DFT results

C12H10CuN12 (P-1), (001) biaxial strain, ε = +0.75% by HSE06+D3(BJ) => net magnetic moment μ 0.03 μB per atom
RuFe2Cr (I4/mmm) by vdW-DF (remark: doubtful) => net magnetic moment μ 0.34 μB per atom